DFT results

r²SCAN+rVV10 gives a Mo atom (bonded to O and 4 Cl) of intact adsorbed MoOCl4 on clean (100) surface of germanium with p(2×2) ordering of buckled dimers (θ = 0.78 nm⁻²) (remark: at best metastable, as a reacted form is lower) a bond distance R(Mo–O) of 1.63 Å, a shortest Mo-Cl bond distance of 2.40 Å, a longest Mo–Cl bond length of 2.50 Å and a vertical offset Δz from the highest non-H atom of the pre-adsorption surface of 1.9 Å.